| compound | space group | case | functional | remark | magnetic moment [μB/atom] |
|---|---|---|---|---|---|
| Ta2Ti3N5 | #187 | keeping the Ta2W3N5 lattice | r2SCAN+D3(BJ)-ATM | - | 0.28 |
| BaEu4Ca | #123 | - | r2SCAN meta-GGA | - | 5.35 |
| PdCo8 | #139 | biaxially strained by +3% in the (001) plane | HSE06 hybrid DFT | doubtful: it relaxed to a cell whose proportions differ from the given one's by over 8% | 1.85 |
| SrCo3Ga2 | P6/mmm | - | vdW-DF | - | 0.33 |
| CrSnO2 | P63/mmc | - | optB88-vdW+U | - | 0.75 |
| InCrO2 | R-3m | +1% biaxial strain in the (11-20) plane | r2SCAN meta-GGA | - | 0.75 |
| VCrPt4 | Pmmm | +1.5% uniaxial strain along [010] | AM05 | - | 0.23 |
| CrSe | #194 | - | optB86b-vdW | not the ground state | 1.74 |